Calculated properties

Compound, Space group, System, Theory, Remark, Result
Ti single atom + V_S(top) in free-standing 1T-ZrS2 monolayer, -, -, RPBE on r2SCAN+rVV10 geometries, the same calculation in r2SCAN+rVV10 missed its lab check; a lower state that displaces an atom of the sheet isn't counted; a site away from the opening is lower, "binding energy at the most stable site, relative to the free atom (positive = bound) 4.63 eV; energy at the most stable site relative to an adatom on the pristine sheet -0.04 eV"
one Sb atom on free-standing pristine monolayer 1T-HfS2, -, -, RPBE on r2SCAN+rVV10 geometries, the same calculation in r2SCAN+rVV10 missed its lab check; may not be converged, "binding energy at the most stable site, relative to the free atom (positive = bound) 0.07 eV; transition-state energy for penetration relative to the free atom 3.18 eV"
one Ga atom on a free-standing pristine MoS2 monolayer with the trigonal prismatic 1H structure, -, -, r2SCAN+rVV10, this method missed its lab check, "binding energy at the most stable site, relative to the free atom (positive = bound) 1.42 eV; transition-state energy for penetration relative to the free atom 3.57 eV; adsorption energy at the most stable site relative to bulk Ga, negative if more stable than the bulk 1.61 eV; ΔETS for passing through the sheet (ref. bulk Ga) 6.60 eV"
molybdenum, No. 229, "substitutional Ti-Ti pair on Mo sites, 3.14 Å pair in a 108-site cell, parent sites 3.15 Å apart, 4 host atoms common to both first shells", PBEsol on rescaled r2SCAN geometries, the same calculation in r2SCAN missed its lab check on indium's pairs in Cu and Ag, binding energy Eb (positive values indicate an attractive interaction) -0.102 eV
"one Ca atom on a free-standing graphene membrane with a H-terminated nanopore made by removing one six-membered ring, with 6 rim atoms bearing one H each", -, -, rev-vdW-DF2 on r2SCAN+rVV10 geometries, the same calculation in r2SCAN+rVV10 missed its lab check, "binding energy at the most stable site, relative to the free atom (positive = bound) 1.06 eV; transition-state energy for penetration relative to the free atom 0.46 eV; energy at the most stable site relative to an adatom on the pristine sheet -0.14 eV; energy of the penetration transition state referenced to the adatom on the pristine sheet 1.37 eV"
aluminium, No. 225, "H_i-N_i defect pair, 108-site supercell, H–N distance 2.30 Å, 2 shared host neighbors, H coordinated by 4 Al and N by 4 Al", RPBE on rescaled r2SCAN geometries, "not checked against measurements; takes r2SCAN's k-mesh correction, which is too large for this functional", binding energy Eb (positive values indicate an attractive interaction) 0.118 eV
"1T-HfS2 monolayer, free-standing, with adjacent upper-face and lower-face S vacancies at minimum separation and one Ni atom", -, -, RPBE on r2SCAN+rVV10 geometries, the same calculation in r2SCAN+rVV10 missed its lab check, "binding energy at the most stable site, relative to the free atom (positive = bound) 4.54 eV; transition-state energy for penetration relative to the free atom -3.12 eV; energy at the most stable site relative to an adatom on the pristine sheet -0.89 eV; energy of the penetration transition state referenced to the adatom on the pristine sheet 0.53 eV"
"single Na atom on free-standing monolayer 1H-MoSe2 with a V_MoSe3 vacancy complex (one Mo and three neighbouring Se, cut from the upper face)", -, -, rev-vdW-DF2 on r2SCAN+rVV10 geometries, the same calculation in r2SCAN+rVV10 missed its lab check, "binding energy at the most stable site, relative to the free atom (positive = bound) 2.08 eV; transition-state energy for penetration relative to the free atom -0.79 eV; energy at the most stable site relative to an adatom on the pristine sheet -1.21 eV; energy of the penetration transition state referenced to the adatom on the pristine sheet 0.08 eV"
"1T-TiS2 monolayer, free-standing, with adjacent upper-face and lower-face S vacancies at minimum separation and one Na atom", -, -, r2SCAN+rVV10, this method missed its lab check; includes a lasting relaxation of the sheet; the empty opening is metastable, "binding energy at the most stable site, relative to the free atom (positive = bound) 2.99 eV; transition-state energy for penetration relative to the free atom -0.91 eV; adsorption energy at the most stable site relative to bulk Na, negative if more stable than the bulk -1.86 eV; ΔETS for passing through the sheet (ref. bulk Na) 0.22 eV; energy at the most stable site relative to an adatom on the pristine sheet 0.07 eV; energy of the penetration transition state referenced to the adatom on the pristine sheet 2.15 eV"
"one Li atom on free-standing monolayer 1H-TaS2 with two S vacancies, one in each face and as close as they can be", -, -, RPBE on rev-vdW-DF2 geometries, the same calculation in r2SCAN+rVV10 missed its lab check; a lower state that displaces an atom of the sheet isn't counted; a site away from the opening is lower, "binding energy at the most stable site, relative to the free atom (positive = bound) 2.77 eV; energy at the most stable site relative to an adatom on the pristine sheet 0.49 eV"
Cu, Fm-3m, "H-P pair (interstitial H and P on Cu's site), 108-site supercell, 2.39 Å apart, sharing no host neighbours, H beside 5 Cu", PBEsol on rescaled r2SCAN geometries, not checked against measurements, binding energy Eb (positive values indicate an attractive interaction) -0.302 eV
iridium, No. 225, "substitutional-interstitial Ti-C pair (Ti on the Ir site), 2.14 Å pair in a 108-site cell, 4 host atoms common to both first shells, C–Ir coordination number 5", PBEsol on rescaled r2SCAN geometries, "not checked against measurements; the interaction reaches far, so further shells and periodic images may matter", binding energy Eb (positive values indicate an attractive interaction) 0.310 eV